First-principles data

When Ga2Sb2NP3 in P3m1 is calculated with PET-OMat-S (machine-learned potential), the formation energy is 0.10 eV per atom.